DFT results

Formula  Space group  Functional  Surface energy [J/m2]
(20-21)-oriented Sc$_3$Si$_5$ surface  P-62m  r2SCAN+rVV10  1.37